Simulation summary

r²SCAN+rVV10 predicts that trisilylamine adsorbed on α-cristobalite SiO2(101) with 4.9 single silanols per nm² (coverage 0.61 per nm², intact) has an E_def,surf of 0.04 eV, an E_def(adsorbate) of 0.05 eV, an interaction energy between the distorted adsorbate and distorted surface of -0.59 eV and a nonlocal vdW term of the adsorption energy of -0.31 eV.

r²SCAN+rVV10 gives BF3 on a β-Si3N4(0001) substrate with OH and NH areal densities of 6.0 and 6.0 nm⁻², respectively (coverage 0.67 per nm², intact) (remark: the surface is metastable, as it has a lower form; a bond of the surface opens) an E_def,surf of 1.47 eV, an E_def(adsorbate) of 1.84 eV, an interaction energy between the distorted adsorbate and distorted surface of -4.22 eV, a nonlocal vdW term of the adsorption energy of -0.21 eV, a change in vibrational zero-point energy (ZPE) due to adsorption of 0.02 eV and a highest adsorbate harmonic frequency of 1193 cm^-1.

r²SCAN+rVV10 predicts that H2O adsorption complex on hydroxylated α-Al2O3(0001) (5.1 terminal OH/nm², 5.1 bridging OH/nm²) (coverage 0.73 per nm², intact) has an E_def,surf of 0.27 eV, an E_def(adsorbate) of 0.06 eV, an interaction energy between the distorted adsorbate and distorted surface of -1.37 eV, a nonlocal vdW term of the adsorption energy of -0.13 eV, a change in vibrational zero-point energy (ZPE) due to adsorption of 0.13 eV and a highest adsorbate harmonic frequency of 3538 cm^-1.

r²SCAN+rVV10 predicts that acetone adsorbed on TiN(111), with a full layer of O in the places of the next N (coverage 1.08 per nm², intact) (remark: an idealized termination; a bond of the surface opens) has an E_def,surf of 1.47 eV, an E_def(adsorbate) of 0.14 eV, an interaction energy between the distorted adsorbate and distorted surface of -2.36 eV and a nonlocal vdW term of the adsorption energy of -0.15 eV.